According to GGA-PBEsol, NbTaHf2C4 (C2/m) ((001) in-plane biaxial strain of +1.5%) has an electronic density of states near the Fermi level (within about 0.2 eV) of 0.304 states/eV per atom, a strain energy E_s of 10.36 meV/atom and a mean in-plane normal stress in the tension-positive convention of 9.331 GPa.